Computed values

1. ScZr9In2 in P4/mmm, Sn substituting for In, 1 in 4: MACE-MPA-0 (machine-learned potential) ΔE_sub -0.50 eV
2. orthorhombic AgCNS, vanadium-on-silver substitution, 1 out of 8: HSE06 (remark: doubtful: it includes the strain energy of another functional's geometry) ΔE_sub -0.29 eV
3. Nb6PtAl in Pm-3, Ga_Al defect, 1 out of 4: r²SCAN+SOC ΔE_sub 0.04 eV
4. rhombohedral double perovskite Ba2BiTaO6, Y_Ba defect, 1 out of 6: MACE-MPA-0 (machine-learned potential) ΔE_sub -0.54 eV
5. MgZrRhZn in F-43m, Sn substituting for Mg, 1 in 8: PET-OMat-S (machine-learned potential) ΔE_sub -0.29 eV
6. D019 MoIr3, Co_Ir defect, 1 out of 18: PBEsol ΔE_sub 0.41 eV
7. MgCdS2 in P3m1, In_Cd defect (site 2 of 3), 1 out of 9: PET-OMat-S (machine-learned potential) ΔE_sub 0.74 eV
8. titanium in P6/mmm, Pb_Ti defect (14-fold site), 1 out of 36: PBEsol ΔE_sub -0.11 eV
9. NbPt2 in Immm, Bi_Nb defect, 1 out of 9: mBEEF (remark: doubtful: it includes the strain energy of another functional's geometry) ΔE_sub 3.52 eV
10. CuZnF5 in C2/c, O_F defect (site 1 of 3), 1 out of 20: SevenNet-l3i5 (machine-learned potential) (remark: not the ground state) ΔE_sub 2.58 eV
11. ε-titanium(II) oxide, La_Ti defect (6-fold site), 1 out of 18: LDA (remark: doubtful: it includes the strain energy of another functional's geometry) ΔE_sub 3.16 eV
12. NbSiSb in P4/nmm, Bi substituting for Sb, 1 in 8: MS-B86bl (remark: doubtful: it includes the strain energy of another functional's geometry) ΔE_sub 0.82 eV
13. 2H-TaS2 in P63/mmc, O substituting for S, 1 in 16: r²SCAN+D3(BJ) ΔE_sub -1.68 eV
14. NiAs-type aluminium arsenide, Ge_As defect, 1 out of 36: rVV10 (remark: doubtful: it includes the strain energy of another functional's geometry) ΔE_sub 0.90 eV
15. InGa6As7 in R3, Sb substituting for As (site 2 of 3), 1 in 14: TPSS (remark: doubtful: it includes the strain energy of another functional's geometry) ΔE_sub 0.61 eV
16. ZrZn3 in P6_3/mmc, W_Zr defect, 1 out of 6: r²SCAN ΔE_sub 2.55 eV
17. disilicon carbide in Cm, S_C defect (site 1 of 4), 1 out of 12: mBEEF (remark: doubtful: it includes the strain energy of another functional's geometry) ΔE_sub 1.33 eV
18. Hf2Sn2S3Se5 in P3m1, As_Se defect (site 3 of 5), 1 out of 15: rVV10 ΔE_sub 1.94 eV
19. luzonite Cu3AsS4, Mg_Cu defect (site 1 of 2), 1 out of 15: r²SCAN ΔE_sub -1.67 eV
20. In8PAs7 in Cm, S_As defect (site 4 of 7), 1 out of 21: r²SCAN+D3(BJ)-ATM (remark: doubtful) ΔE_sub -0.13 eV
21. Y2VPO8 in I-4m2, S substituting for O (next to 1 P), 1 in 24: r²SCAN ΔE_sub 4.29 eV
22. Ga6AlP2As5 in Cm, Si_Ga defect (site 6 of 6), 1 out of 12: PBEsol (remark: doubtful) ΔE_sub 1.27 eV
23. TiTa3Nb2C3 in P3m1, Mo_Ta defect (site 1 of 3), 1 out of 12: HSE06 ΔE_sub 0.79 eV
24. Mg2Ir5GaB2 in P4/mbm, Au_Ir defect (4-fold site), 1 out of 20: r²SCAN (remark: doubtful) ΔE_sub 1.61 eV
25. A15 Mo3Pt in Pm-3n, Bi_Pt defect, 1 out of 8: r²SCAN (remark: doubtful) ΔE_sub 2.17 eV
26. hexagonal tantalum heminitride in P-31m, Co_Ta defect, 1 out of 18: HSE06 ΔE_sub 2.10 eV
27. Sc5Si3 in P6_3/mcm, Nb_Sc defect (8-fold site), 1 out of 30: PET-OMat-S (machine-learned potential) ΔE_sub 0.45 eV
28. WFePd6 in P4/mmm, Mn_Fe defect, 1 out of 4: r²SCAN ΔE_sub -1.38 eV
29. Ca2Pd3AuSi4 in P-4m2, Cu_Au defect, 1 out of 4: r²SCAN ΔE_sub 0.21 eV
30. Ba3ZrRu2O9 in P6_3/mmc, Ag_Ru defect, 1 out of 4: LDA (remark: doubtful: it includes the strain energy of another functional's geometry) ΔE_sub 3.91 eV
31. cadmium(II) sulfide in Cm, Se_S defect (site 4 of 6), 1 out of 24: MACE-MPA-0 (machine-learned potential) ΔE_sub 0.07 eV
32. rhombohedral Mn5Al8, Cr_Al defect (next to 9 Al and 3 Mn), 1 out of 16: PBEsol ΔE_sub -0.92 eV